Calculated properties

Cs2AgBr4 (I4/mmm) by r²SCAN+rVV10 => optical transmission window width above the lowest-energy plasmon 0.00 eV, width of the photon-energy range with indefinite permittivity 0.58 eV, C* (CIE L*C*h) 12, perceptual lightness L* 34, CIE a* 1, CIE b* -12
Li2YS2 (P-3m1) by r²SCAN+rVV10 => optical transmission window width above the lowest-energy plasmon 1.88 eV, width of the photon-energy range with indefinite permittivity 1.51 eV, C* (CIE L*C*h) 39, perceptual lightness L* 52, CIE a* 28, CIE b* 27
SrMgAu (Pnma) by r²SCAN => optical transmission window width above the lowest-energy plasmon 0.00 eV, width of the photon-energy range with indefinite permittivity 0.00 eV, C* (CIE L*C*h) 2, perceptual lightness L* 85, CIE a* 2, CIE b* -2
MgAuIn (F-43m) by r²SCAN => optical transmission window width above the lowest-energy plasmon 0.00 eV, width of the photon-energy range with indefinite permittivity 0.00 eV, C* (CIE L*C*h) 42, perceptual lightness L* 92, CIE a* -11, CIE b* 41
CuS (F-43m) by r²SCAN => optical transmission window width above the lowest-energy plasmon 0.08 eV, width of the photon-energy range with indefinite permittivity 0.00 eV, C* (CIE L*C*h) 63, perceptual lightness L* 90, CIE a* -5, CIE b* 63
Th2SiP (R-3m) by r²SCAN => optical transmission window width above the lowest-energy plasmon 0.00 eV, width of the photon-energy range with indefinite permittivity 0.00 eV, C* (CIE L*C*h) 3, perceptual lightness L* 68, CIE a* 1, CIE b* -3
NiSeI (Pmmn) by r²SCAN+rVV10 => optical transmission window width above the lowest-energy plasmon 0.00 eV, width of the photon-energy range with indefinite permittivity 0.42 eV, C* (CIE L*C*h) 8, perceptual lightness L* 74, CIE a* 2, CIE b* 8
RbSrBi2O6 (P4/mmm) by r²SCAN => optical transmission window width above the lowest-energy plasmon 0.24 eV, width of the photon-energy range with indefinite permittivity 0.00 eV, C* (CIE L*C*h) 5, perceptual lightness L* 44, CIE a* -5, CIE b* -2
CaBiI (P4/nmm) by r²SCAN => optical transmission window width above the lowest-energy plasmon 0.00 eV, width of the photon-energy range with indefinite permittivity 2.03 eV, C* (CIE L*C*h) 32, perceptual lightness L* 74, CIE a* 13, CIE b* 29
Na2Pt2B (P4/mbm) by r²SCAN => optical transmission window width above the lowest-energy plasmon 0.13 eV, width of the photon-energy range with indefinite permittivity 0.34 eV, C* (CIE L*C*h) 14, perceptual lightness L* 57, CIE a* 1, CIE b* -14
KBa3F6 (R-3m) by r²SCAN => optical transmission window width above the lowest-energy plasmon 7.78 eV, width of the photon-energy range with indefinite permittivity 1.11 eV, C* (CIE L*C*h) 18, perceptual lightness L* 38, CIE a* -6, CIE b* -17
Ta2CS2 (P63/mmc) by r²SCAN => optical transmission window width above the lowest-energy plasmon 0.24 eV, width of the photon-energy range with indefinite permittivity 0.22 eV, C* (CIE L*C*h) 3, perceptual lightness L* 72, CIE a* -1, CIE b* 3
Li3TlCl2 (P-3m1) by r²SCAN+rVV10 => optical transmission window width above the lowest-energy plasmon 0.85 eV, width of the photon-energy range with indefinite permittivity 1.56 eV, C* (CIE L*C*h) 5, perceptual lightness L* 78, CIE a* -5, CIE b* -2
MoReO6 (P4/mmm) by r²SCAN => optical transmission window width above the lowest-energy plasmon 0.57 eV, width of the photon-energy range with indefinite permittivity 0.00 eV, C* (CIE L*C*h) 25, perceptual lightness L* 47, CIE a* -11, CIE b* -22
thiospinel CuCo2S4 by r²SCAN => optical transmission window width above the lowest-energy plasmon 0.00 eV, width of the photon-energy range with indefinite permittivity 0.00 eV, C* (CIE L*C*h) 7, perceptual lightness L* 74, CIE a* -4, CIE b* 5
KNaCu5P3 (R3m) by r²SCAN+rVV10 => optical transmission window width above the lowest-energy plasmon 0.00 eV, width of the photon-energy range with indefinite permittivity 1.33 eV, C* (CIE L*C*h) 18, perceptual lightness L* 60, CIE a* 10, CIE b* -15
Li3Cu2P2 (P-4m2) by r²SCAN => optical transmission window width above the lowest-energy plasmon 1.08 eV, width of the photon-energy range with indefinite permittivity 0.00 eV, C* (CIE L*C*h) 28, perceptual lightness L* 37, CIE a* -3, CIE b* -28
HfZrN2 (R-3m) by r²SCAN => optical transmission window width above the lowest-energy plasmon 0.00 eV, width of the photon-energy range with indefinite permittivity 0.00 eV, C* (CIE L*C*h) 8, perceptual lightness L* 96, CIE a* -2, CIE b* 8
Ta3N4 (Amm2) by r²SCAN => optical transmission window width above the lowest-energy plasmon 0.00 eV, width of the photon-energy range with indefinite permittivity 0.41 eV, C* (CIE L*C*h) 4, perceptual lightness L* 69, CIE a* -3, CIE b* -2
Na4RhH4 (I4/m) by r²SCAN+rVV10 => optical transmission window width above the lowest-energy plasmon 1.75 eV, width of the photon-energy range with indefinite permittivity 1.06 eV, C* (CIE L*C*h) 15, perceptual lightness L* 65, CIE a* -4, CIE b* 14
Hg2AuTaF6 (P-31m) by r²SCAN => optical transmission window width above the lowest-energy plasmon 0.00 eV, width of the photon-energy range with indefinite permittivity 2.64 eV, C* (CIE L*C*h) 16, perceptual lightness L* 82, CIE a* -1, CIE b* 16
ordered Na0.5Li0.5Bi (Fm-3m) by r²SCAN+rVV10 => optical transmission window width above the lowest-energy plasmon 0.79 eV, width of the photon-energy range with indefinite permittivity 0.00 eV, C* (CIE L*C*h) 1, perceptual lightness L* 99, CIE a* 0.00, CIE b* 1
NaTlI (Cmcm) by r²SCAN+rVV10 => optical transmission window width above the lowest-energy plasmon 0.00 eV, width of the photon-energy range with indefinite permittivity 1.64 eV, C* (CIE L*C*h) 10, perceptual lightness L* 70, CIE a* 0.00, CIE b* 10
Sr3Hg2 (P4/mbm) by r²SCAN => optical transmission window width above the lowest-energy plasmon 0.00 eV, width of the photon-energy range with indefinite permittivity 0.00 eV, C* (CIE L*C*h) 6, perceptual lightness L* 87, CIE a* 2, CIE b* -5
SrPd2As2 (I4/mmm) by r²SCAN => optical transmission window width above the lowest-energy plasmon 0.00 eV, width of the photon-energy range with indefinite permittivity 0.00 eV, C* (CIE L*C*h) 6, perceptual lightness L* 74, CIE a* 6, CIE b* 1
BaPbI (P4/nmm) by r²SCAN+rVV10 => optical transmission window width above the lowest-energy plasmon 0.00 eV, width of the photon-energy range with indefinite permittivity 1.83 eV, C* (CIE L*C*h) 27, perceptual lightness L* 69, CIE a* 14, CIE b* 24
BiTi2NCl2 (P2/m) by r²SCAN => optical transmission window width above the lowest-energy plasmon 0.00 eV, width of the photon-energy range with indefinite permittivity 1.88 eV, C* (CIE L*C*h) 5, perceptual lightness L* 75, CIE a* -4, CIE b* 2
Cs2PdAu (P-3m1) by r²SCAN+rVV10 => optical transmission window width above the lowest-energy plasmon 0.00 eV, width of the photon-energy range with indefinite permittivity 0.89 eV, C* (CIE L*C*h) 10, perceptual lightness L* 62, CIE a* 7, CIE b* 7
HgTaS2 (P-6m2) by r²SCAN => optical transmission window width above the lowest-energy plasmon 0.54 eV, width of the photon-energy range with indefinite permittivity 0.68 eV, C* (CIE L*C*h) 6, perceptual lightness L* 66, CIE a* -1, CIE b* 6
SrCu2As2 (I4/mmm) by r²SCAN => optical transmission window width above the lowest-energy plasmon 0.00 eV, width of the photon-energy range with indefinite permittivity 0.81 eV, C* (CIE L*C*h) 18, perceptual lightness L* 81, CIE a* -5, CIE b* 17
Na8PdBi7Sb2 (P4/mmm) by r²SCAN+rVV10 => optical transmission window width above the lowest-energy plasmon 0.00 eV, width of the photon-energy range with indefinite permittivity 1.25 eV, C* (CIE L*C*h) 1, perceptual lightness L* 84, CIE a* -1, CIE b* 1
Sc3SnC (Pm-3m) by r²SCAN => optical transmission window width above the lowest-energy plasmon 0.26 eV, width of the photon-energy range with indefinite permittivity 0.00 eV, C* (CIE L*C*h) 5, perceptual lightness L* 73, CIE a* 0.00, CIE b* 5